DFT results

Compound; Symmetry; expt.; Functional; Result
orthorhombic ErScS3; Pnma; -; r²SCAN; "elastic modulus c11 190 GPa; elastic modulus c12 58.2 GPa; elastic modulus c13 62.8 GPa; elastic modulus c22 113 GPa; elastic modulus c23 46.6 GPa; elastic modulus c33 125 GPa"
trigonal barium digermanide; P-3m1; -; r²SCAN; "real part of the relative permittivity at 633 nm 10; absorptive part ε2 of the complex permittivity for 633 nm light 17"
InAl2CrS6; C2/c; -; r²SCAN; "magnitude of CQ(Al) 3.56 MHz; position of the highest-frequency peak in the aluminum NQR spectrum 0.948 MHz; Cr-site Vzz -0.41 ×10²¹ V/m²; EFG asymmetry (Cr) 0.80; magnitude of CQ(Cr) 1.48 MHz; position of the highest-frequency peak in the chromium NQR spectrum 0.817 MHz"
tetragonal Sc3As2Te; I4/mmm; -; r²SCAN; "plasma frequency 3.84 eV; rms electron group velocity at EF 6.33 ×10⁵ m/s; product of resistivity and mean free path 21.5 ×10⁻¹⁶ Ω m²; ωp,min 3.72 eV; largest principal plasma frequency 3.90 eV; best-axis ρλ 20.6 ×10⁻¹⁶ Ω m²"
orthorhombic YNiAl3; Pnma; -; r²SCAN; "wavelength of the dip in R(λ) 520 nm; R at the reflectance dip 48 %"
tetragonal Ca2Ru2GeSi; P4mm; -; r²SCAN; ⟨ε2^inter⟩ (800–2500 nm) 21
cubic YMn7O12; Im-3; -; r2SCAN+U; net magnetic moment μ 1.40 μB/atom
tetragonal La2MgRh2; P4/mbm; -; r²SCAN; "CIE L* 80; redness (a*) -1; CIE b* 0.00; CIELAB chroma 1"
tetragonal Ta2WFe; P4/mmm; -; r²SCAN; "400–700 nm absorption cross section per volume of a sphere in water in the small-particle limit 11 μm²/μm³; 700–1350 nm absorption cross section per volume of a sphere in water in the small-particle limit 4.9 μm²/μm³"
tetragonal Rh4Zn3Si; I4/mmm; -; r²SCAN; resistivity × MFP, worst axis 12.9 ×10⁻¹⁶ Ω m²
trigonal antimony(III) iodide; -; refractive index = 2.78 (at 671 nm, in the basal plane), refractive index = 2.36 (at 589 nm, along c, 298 K); r2SCAN shifted to the HSE06 gap+SOC; "ordinary-ray index of refraction at a wavelength of 589 nm 3.68; c-axis refractive index at 589 nm 3.30"
monoclinic Mn5(SO3)2(SO4)(OH)4·2H2O; P21/m; -; HSE06; largest unsigned sphere-projected magnetic moment among manganese sites 4.25 μ_B